Crystal, Symmetry, System, Method, Remark, Result
Zr6PtPd, I4/mmm, -, PBEsol, -, formation energy -0.5 eV/atom
YRhAu₂, P4/mmm, "Sr_{Y} defect, 1 in 8", HSE06, doubtful, DOS within ~0.4 eV of EF 0.107 states/eV per atom
YSc₂Sb₃, -, "(100) film, about 8 Å thick ({110} on the underlying cubic axes), with Lu for the outermost Y", PBEsol, -, work function φ 4.2 eV
ordered In₀.₄Ga₀.₆As₀.₈Sb₀.₂, Cm, "neutral V_{Ga} defect (next to 2 As and 2 Sb), 30-atom cell, from the pure elements", optB86b-vdW, doubtful: it includes the strain energy of another functional's geometry, E_form 2.2 eV